Computed values

Q: What does DFT (r2SCAN) give for ZrOsAs (space group P31m)?
A: The lattice parameter along the a axis is 6.573 Å and the c lattice constant is 3.977 Å.

Q: What does hybrid DFT (HSE06) give for Zn3S2Te (space group Imm2)?
A: The lattice parameter along the a axis is 4.011 Å, the lattice parameter b is 12.03 Å, the c lattice constant is 5.643 Å, the mass density is 4.732 g/cc, the mean nearest-neighbour (NN) spacing is 2.399 Å and the shortest interatomic distance is 2.356 Å.

Task: estimate the DFT (r2SCAN) result for La6PtSe5 (space group C2/m).
Answer: lattice parameter along the a axis 7.514 Å, lattice parameter b 12.96 Å, c lattice constant 7.491 Å, mass density 6.878 g/cc, mean nearest-neighbour (NN) spacing 3.015 Å and interaxial angle β in the conventional cell 109.6 °

Task: estimate the DFT (r2SCAN) result for Ni incorporated on the Zn sublattice in Zr3RuZn2 (space group P-3m1) (1 out of 12).
Answer: lattice parameter along the a axis 4.646 Å, c lattice constant 5.756 Å, ⟨d⟩ from the doped site to its 14 NNs 3.039 Å and volume change per atom -0.542 %